Computed values

Sc5PtAu4 (space group P4/mmm), (101) surface, 13.2 Å film | r2SCAN+SOC | electron work function: 3.55 eV
CaHf9Mg2N3 (space group P-3m1) | HSE06 hybrid DFT | density of states within about 0.4 eV of the Fermi energy: 0.463 states/eV per atom